Calculated properties

LaF3 surface with (0001) orientation, reaction La(PEt3)* + 3 F* → La vacancy + LaF3(PEt3)(g) at a top La atom (originally bonded to 9 F), 1.33 nm² supercell | ωB97M-V//r2SCAN+rVV10 (remark: not checked against measurements) | desorption energy of the etch product 6.65 eV
AgCl surface with (100) orientation, reaction Ag(DME)* + Cl* → Ag vacancy + AgCl(DME)(g) (DME = 1,2-dimethoxyethane) at a top Ag atom (originally bonded to 4 Cl), 1.81 nm² supercell | HSE06-D3(BJ)//r2SCAN+rVV10 (remark: not checked against measurements; the whole slab distorted, so it may not be the real surface) | desorption energy of the etch product 2.63 eV